The reaction Mo(PhEt)2 → C16H19Mo* + H* (by C-H scission; Mo(PhEt)2 = bis(ethylbenzene)molybdenum) at a full inhibitor layer of trimethoxy(propyl)silane (bound by Si(nPr)(OMe)3 → SiC5H13O2* + CH2O* + ½ H2; 2.0 per nm²) on bare Mo(110) surface (lateral cell area: 1.54 nm²) was studied in r²SCAN+rVV10 (remark: an unconfirmed saddle), where its Bader net atomic charge of the reacting C at the saddle point equals -0.29 e and its Bader net atomic charge of the reacting H at the saddle point equals -0.26 e.